Compound  Case  Method  Remark  Result
CO + bare siloxane-terminated α-quartz SiO2(0001) system  associative (non-dissociative) adsorption at 0.70 nm⁻²  RPBE-D3//r2SCAN+rVV10  not checked against measurements  E_ad (negative values indicate attraction to the surface) -0.15 eV
SiH4 adsorbed on Co/Si-terminated CoSi(100) precovered with 8.5 Cl per nm²  1.17 nm² cell  rev-vdW-DF2  this method missed its lab check on clean surfaces; the surface itself rearranges  adsorption energy, with more negative values meaning stronger binding -0.20 eV
SiH4 adsorbed on F-precovered Mo(110) with 7.1 F atoms per nm²  slab area 1.12 × 10⁻¹⁴ cm² per cell  rev-vdW-DF2  this method missed its lab check on clean surfaces; the layer rearranges into a higher form than its reference, and a lower one may exist; an adsorbed state may be short-lived; it may split as it lands  adsorption energy, with more negative values meaning stronger binding -1.80 eV; change in E_ads with respect to the pristine surface (positive = less strongly bound) 0.65 eV
SiF4 on Ru(0001) bearing a (2×2) quarter layer of O at hcp sites  associative (non-dissociative) adsorption at 0.99 nm⁻²  r2SCAN+rVV10  not checked against measurements  E_ad (negative values indicate attraction to the surface) -0.46 eV
atomic chlorine adsorbed on the Si(100)-(2×1) surface with one OH and one H per dimer, all OH groups on the same side of the dimer row  at an adsorbate coverage of 0.85 per square nanometre  rev-vdW-DF2//r2SCAN+rVV10  not checked against measurements; a bond of the surface opens  E_ad (negative values indicate attraction to the surface) -2.12 eV; adsorption energy relative to ½ Cl2 -0.71 eV
NH2 on θ-TaN(0001) with a full NH layer in place of the next N layer  associative (non-dissociative) adsorption at 1.12 nm⁻²  rev-vdW-DF2  not checked against measurements; an idealized termination; at best metastable, as a reacted form is lower in r2SCAN+rVV10; a bond of the surface opens  E_ad (negative values indicate attraction to the surface) -1.15 eV
Ta(NMe2)5 adsorbed on bare monoclinic ZrO2(-111)  associative (non-dissociative) adsorption at 0.75 nm⁻²  RPBE-D3//r2SCAN+rVV10  not checked against measurements; partly dissociated, with a bond stretched by over 18%  E_ad (negative values indicate attraction to the surface) -1.87 eV
Hf(MeCp)2Me(OMe) adsorbed on amorphous Al2O3 with 7.2 OH per nm²  associative (non-dissociative) adsorption at 0.45 nm⁻²  r2SCAN+rVV10  not checked against measurements; one small patch, and a learned potential made the glass; the surface is metastable, as it has a lower form; a bond of the surface opens  E_ad (negative values indicate attraction to the surface) -1.52 eV
EtOH adsorbed on bare InP(110)  associative (non-dissociative) adsorption at 0.68 nm⁻²  RPBE-D3//r2SCAN+rVV10  the same calculation in r2SCAN+rVV10 missed its lab check  E_ad (negative values indicate attraction to the surface) -0.82 eV
molecularly adsorbed H(acac) on Ir(111)  Hacac: acetylacetone (enol)  rev-vdW-DF2  this method missed its lab check  adsorption energy, with more negative values meaning stronger binding -1.50 eV; E_form (ref. CH4(g), H2O(g), H2(g)) 3.80 eV
GeCl4/NH-terminated TiN(111), NH filling the next N layer  associative (non-dissociative) adsorption at 1.08 nm⁻²  r2SCAN+rVV10  not checked against measurements; an idealized termination; at best metastable, as a reacted form is lower in r2SCAN+rVV10  E_ad (negative values indicate attraction to the surface) -0.65 eV
atomic Cl adsorbed on GaN(0001), with three F for every four top Ga atoms  at an adsorbate coverage of 0.95 per square nanometre  r2SCAN+rVV10  not checked against measurements; a self-trapped state could be lower; the gap nearly closes, so it's sensitive to the cell and method; the slab has an unscreened polarization field; a bond of the surface opens  E_ad (negative values indicate attraction to the surface) -1.86 eV; adsorption energy relative to ½ Cl2 -0.55 eV
O3 adsorbed on bare monoclinic HfO2(-111)  coverage 0.76 per nm², intact  rev-vdW-DF2//r2SCAN+rVV10  -  E_ad (negative values indicate attraction to the surface) -0.85 eV
NMe3 adsorbed on bare RuO2(110)  associative (non-dissociative) adsorption at 0.85 nm⁻²  vdW-DF2  the same calculation in r2SCAN+rVV10 missed its lab check  E_ad (negative values indicate attraction to the surface) -1.56 eV
Hf(CH3)2Cp2 adsorbed on Hf/N-terminated HfN(100)  -  optB88-vdW//rev-vdW-DF2  the same calculation in rev-vdW-DF2 missed its lab check; the program warned about an electronic state  adsorption energy, with more negative values meaning stronger binding -1.24 eV; formation energy (reference species: Hf(s), CH4(g), H2(g)) 9.53 eV
Hf(NMe2)4 adsorbed on hydroxylated rutile SnO2(110), with 4.7 terminal OH and 4.7 bridging OH per nm²  associative (non-dissociative) adsorption at 0.78 nm⁻²  RPBE-D3//r2SCAN+rVV10  not checked against measurements; the gap nearly closes, so it's sensitive to the cell and method; depends on the slab's thickness; at best metastable, as a reacted form is lower in r2SCAN+rVV10  E_ad (negative values indicate attraction to the surface) -1.10 eV